Calculated properties

monoclinic GaPO$_{4}$ (gallium phosphate) (P2$_{1}$/c), start: r²SCAN, carriers: electrons / G0W0 from r²SCAN / G0W0 electron effective mass along the lightest direction: 0.52 m_0 / maximum eigenvalue of the G0W0 electron effective mass tensor: 0.54 m_0 / assured electron DOS mass m$_{de}$ from one-shot GW: 0.53 m_0 / electron Fermi-surface complexity factor from one-shot GW: 1 / assured electron complexity factor (G0W0): 1
Rb3BO3 (R-3c), start: r²SCAN, carriers: both / G0W0 from r²SCAN / G0W0 electron effective mass along the lightest direction: 0.48 m_0 / maximum eigenvalue of the G0W0 electron effective mass tensor: 0.63 m_0 / m*$_{DOS}$ (electrons, G0W0): 0.56 m_0 / assured electron DOS mass m$_{de}$ from one-shot GW: 0.56 m_0 / electron Fermi-surface complexity factor from one-shot GW: 1 / assured electron complexity factor (G0W0): 1
Cu5InSi2Se8 (P1), start: HSE06, carriers: electrons / G0W0 from HSE06 / G0W0 electron effective mass along the lightest direction: 0.14 m_0 / maximum eigenvalue of the G0W0 electron effective mass tensor: 0.18 m_0 / assured electron DOS mass m$_{de}$ from one-shot GW: 0.15 m_0 / electron Fermi-surface complexity factor from one-shot GW: 0.9 / assured electron complexity factor (G0W0): 0.9
tetragonal Zn$_{2}$CdMg$_{3}$As$_{4}$ (P4$_{2}$mc), start: r²SCAN, carriers: electrons / G0W0 from r²SCAN / G0W0 electron effective mass along the lightest direction: 0.08 m_0 / maximum eigenvalue of the G0W0 electron effective mass tensor: 0.10 m_0 / assured electron DOS mass m$_{de}$ from one-shot GW: 0.08 m_0 / electron Fermi-surface complexity factor from one-shot GW: 0.9 / assured electron complexity factor (G0W0): 0.9
PbHf4Zr3O16 (P1), start: r²SCAN, carriers: electrons / G0W0 from r²SCAN / G0W0 electron effective mass along the lightest direction: 3.38 m_0 / maximum eigenvalue of the G0W0 electron effective mass tensor: 15.88 m_0 / m*$_{DOS}$ (electrons, G0W0): 8.57 m_0 / assured electron DOS mass m$_{de}$ from one-shot GW: 8.57 m_0 / electron Fermi-surface complexity factor from one-shot GW: 1.7 / assured electron complexity factor (G0W0): 1.7